compound & space group & system & theory & remark & substitution energy E$_{sub}$ [eV] \\
\hline
orthorhombic Ga$_2$SnTi$_5$ & Fmmm & germanium atom occupying a tin lattice site (Ge$_{\mathrm{Sn}}$), 1 in 4 & LDA & doubtful: it includes the strain energy of another functional's geometry & -0.78 \\
MgCu2SiS4 & Pmn21 & Pb substituting for Cu, 1 in 8 & HSE06 & doubtful: it includes the strain energy of another functional's geometry & 2.87 \\
rhombohedral BiF$_6$Ni & R$\bar{3}$ & cadmium atom occupying a nickel lattice site (Cd$_{\mathrm{Ni}}$), 1 in 4 & PBEsol & doubtful: it relaxed to a cell whose proportions differ from the given one's by over 8% & -0.73 \\
tetragonal Hf$_2$N$_4$TiZr & P4/mmm & boron atom occupying a nitrogen lattice site (B$_{\mathrm{N}}$) (next to 4 Hf and 2 Zr), 1 in 16 & SOGGA & doubtful: it includes the strain energy of another functional's geometry & 3.02 \\
monoclinic Cu$_5$Ga$_7$Sc & Cm & silicon atom occupying a gallium lattice site (Si$_{\mathrm{Ga}}$) (next to 4 Cu, 9 Ga and 1 Sc), 1 in 14 & PET-MAD-S 1.6 (machine-learned potential) & - & 0.47 \\
PdRhSe3 & R-3 & Nb substituting for Rh, 1 in 6 & WC & doubtful: it includes the strain energy of another functional's geometry & -0.68 \\
tetragonal CuGa$_5$ & I4/mcm & cobalt atom occupying a copper lattice site (Co$_{\mathrm{Cu}}$), 1 in 4 & PBEsol & - & -1.07 \\
tetragonal CaPd$_9$Zr$_2$ & P4/mmm & tantalum atom occupying a zirconium lattice site (Ta$_{\mathrm{Zr}}$), 1 in 4 & PET-OMAD-S (machine-learned potential) & - & 1.24 \\
LaY2Pd9 & P4/mmm & Lu substituting for Y, 1 in 4 & OFR2 & doubtful: it includes the strain energy of another functional's geometry & -0.11 \\
Ba2Bi & I4/mmm & Pb substituting for Bi, 1 in 10 & HSE06 & - & 0.88 \\
monoclinic Ni$_5$Si$_2$ & P2/m & platinum atom occupying a nickel lattice site (Pt$_{\mathrm{Ni}}$) (11-fold site), 1 in 20 & MACE-MPA-0 (machine-learned potential) & - & -0.07 \\
hexagonal RbTe & P$\bar{6}$2m & bismuth atom occupying a tellurium lattice site (Bi$_{\mathrm{Te}}$) (site 2 of 2), 1 in 18 & HSE06 & doubtful: it includes the strain energy of another functional's geometry & 1.72 \\
K3PtH5 & P4/mbm & Fe substituting for Pt, 1 in 4 & PBEsol & doubtful: the cell isn't fully relaxed & 3.14 \\
hexagonal HgSTeZn & P6$_3$mc & selenium atom occupying a tellurium lattice site (Se$_{\mathrm{Te}}$), 1 in 8 & PBEsol & - & -0.37 \\
hexagonal Mg$_3$N$_2$ & P6$_3$/mmc & carbon atom occupying a nitrogen lattice site (C$_{\mathrm{N}}$) (5-fold site), 1 in 28 & PBEsol & - & 4.57 \\
ilmenite CdO$_3$Sn & - & vanadium atom occupying a tin lattice site, 1 in 8 & r2SCAN & - & -1.91 \\
rhombohedral Bi$_2$GeTe$_4$ & R$\bar{3}$m & rhodium atom occupying a germanium lattice site (Rh$_{\mathrm{Ge}}$), 1 in 4 & HSE06 & doubtful: it includes the strain energy of another functional's geometry & 0.01 \\
Ag3AuSe2 & I4132 & Pb substituting for Au, 1 in 4 & optB86b-vdW & doubtful: it includes the strain energy of another functional's geometry & 0.69 \\
triclinic HfS$_8$TiZr$_2$ & P1 & bromine atom occupying a sulfur lattice site (Br$_{\mathrm{S}}$) (site 8 of 8), 1 in 16 & r2SCAN+rVV10 & doubtful: it includes the strain energy of another functional's geometry & 0.17 \\
chalcopyrite As$_2$SiZn & - & cobalt atom occupying a zinc lattice site (Co$_{\mathrm{Zn}}$), 1 in 8 & vdW-DF & doubtful: it includes the strain energy of another functional's geometry & 1.44 \\
monoclinic InO$_4$V & C2/m & sulfur atom occupying an oxygen lattice site (S$_{\mathrm{O}}$) (site 1 of 5), 1 in 32 & GAM & doubtful: it includes the strain energy of another functional's geometry & 3.00 \\
In3BN4 & P-43m & Ge substituting for B, 1 in 8 & r2SCAN & - & 0.08 \\
rhombohedral Au$_7$Ge$_2$K$_4$ & R$\bar{3}$m & silicon atom occupying a germanium lattice site (Si$_{\mathrm{Ge}}$), 1 in 4 & PBEsol & - & -0.21 \\
rhombohedral BaLi$_2$Mg$_2$Si$_2$ & R$\bar{3}$m & gold atom occupying a lithium lattice site (Au$_{\mathrm{Li}}$), 1 in 14 & r2SCAN+SOC & - & -0.39 \\
tetragonal Ca$_4$Ir & I4$_1$/amd & nickel atom occupying an iridium lattice site (Ni$_{\mathrm{Ir}}$), 1 in 6 & PBEsol & - & 0.97 \\
4H(a)-Se$_2$Ta & - & sodium atom occupying a tantalum lattice site (Na$_{\mathrm{Ta}}$) (site 3 of 3), 1 in 12 & rev-vdW-DF2 & doubtful: it includes the strain energy of another functional's geometry & 2.07 \\
Sc3Pt7Si4 & P-1 & Hf substituting for Sc (16-fold site), 1 in 6 & r2SCAN+rVV10+SOC & doubtful: it includes the strain energy of another functional's geometry & 0.96 \\
trigonal Mg$_3$Nb$_6$O$_{11}$ & P$\bar{3}$m1 & palladium atom occupying a niobium lattice site (Pd$_{\mathrm{Nb}}$), 1 in 12 & MACE-MPA-0 (machine-learned potential) & - & 2.65 \\
orthorhombic AgGa$_8$Mg$_2$ & Cmmm & aluminum atom occupying a gallium lattice site (Al$_{\mathrm{Ga}}$) (site 3 of 3), 1 in 24 & SOGGA & doubtful: it includes the strain energy of another functional's geometry & 0.12 \\
Y5Si3 & P63/mcm & Au substituting for Si, 1 in 12 & PBEsol & - & 0.62 \\
tetragonal AgPd$_5$Se & P4/mmm & platinum atom occupying a palladium lattice site (Pt$_{\mathrm{Pd}}$) (12-fold site), 1 in 20 & r2SCAN+rVV10 & - & 0.13 \\
D019 Ir$_3$Mo & - & silver atom occupying an iridium lattice site (Ag$_{\mathrm{Ir}}$), 1 in 18 & r2SCAN+SOC & doubtful: it includes the strain energy of another functional's geometry & 2.16 \\